With r2SCAN-D4//ωB97X-D3(BJ), we obtain for the gas-phase ion-pair formation e⁻ + SnMe3F → SnMe2F⁺ + CH3⁻ + e⁻ (remark: not checked against measurements) a thermodynamic energy threshold E_thr at 0 K of 9.94 eV. Calculations on neutral loss of SiCl3 on electron ionization of gaseous Sn(SiCl3)Cl3 (products: SnCl3⁺ + SiCl3 + 2 e⁻) with PBE0-D3(BJ)//ωB97X-D3(BJ) (remark: not checked against measurements) yield a thermodynamic energy threshold E_thr at 0 K of 11.21 eV. With CCSD(T)//ωB97X-D3(BJ), we obtain for the SnI⁺ + H + 2e⁻ channel in electron ionization of gaseous SnHI (remark: not checked against measurements) a thermodynamic energy threshold E_thr at 0 K of 9.45 eV. Calculations on the gas-phase dissociative ionization e⁻ + ScCl3(OH2) → ScCl2(OH2) + Cl⁺ + 2 e⁻ with r2SCAN-D4//ωB97X-D3(BJ) (remark: not checked against measurements) yield a thermodynamic energy threshold E_thr at 0 K of 18.29 eV. With ωB97M-V//ωB97X-D3(BJ), we obtain for the gas-phase dissociative electron attachment e⁻ + MoCl5(NHMe) → MoCl5⁻ + NHMe (remark: not checked against measurements; far from the other functionals) a thermodynamic energy threshold E_thr at 0 K of -3.19 eV. Calculations on the gas-phase ion-pair formation e⁻ + SnMeEt → SnEt⁺ + CH3⁻ + e⁻ with PBE0-D3(BJ)//ωB97X-D3(BJ) (remark: not checked against measurements) yield a thermodynamic energy threshold E_thr at 0 K of 9.09 eV. Calculations on the gas-phase dissociative ionization e⁻ + dmae → (CH3)2NCH2CH2 + O⁺ + 2 e⁻ (parent molecule: 2-dimethylaminoethoxyl radical) with ωB97M-V//ωB97X-D3(BJ) (remark: not checked against measurements; unsure, as CCSD(T) disagrees) yield a thermodynamic energy threshold E_thr at 0 K of 17.84 eV. Calculations on neutral loss of CO on electron ionization of gaseous Pt(CO)2 (products: Pt(CO)⁺ + CO + 2 e⁻) with r2SCAN-D4//ωB97X-D3(BJ) (remark: not checked against measurements) yield a thermodynamic energy threshold E_thr at 0 K of 11.75 eV. Calculations on the IrClBr2⁺ + Cl + 2e⁻ channel in electron ionization of gaseous IrCl2Br2 with r2SCAN-D4//ωB97X-D3(BJ) (remark: not checked against measurements; a ground state's spin is unsure) yield a thermodynamic energy threshold E_thr at 0 K of 11.39 eV. With r2SCAN-D4//ωB97X-D3(BJ), we obtain for the gas-phase dissociative ionization e⁻ + As(tBu)Cl2 → As(tBu)Cl⁺ + Cl + 2 e⁻ (remark: not checked against measurements) a thermodynamic energy threshold E_thr at 0 K of 11.17 eV. With r2SCAN-D4//ωB97X-D3(BJ), we obtain for the gas-phase dissociative electron attachment e⁻ + 1,3-C4H6 → CH2CHCHCH + H⁻ (parent molecule: 1,3-butadiene) (remark: not checked against measurements) a thermodynamic energy threshold E_thr at 0 K of 3.86 eV. Calculations on free-electron capture by gas-phase C2F4 with loss of neutral CF2 to form CF2⁻ (parent molecule: tetrafluoroethylene) with PBE0-D3(BJ)//ωB97X-D3(BJ) (remark: not checked against measurements) yield a thermodynamic energy threshold E_thr at 0 K of 2.96 eV.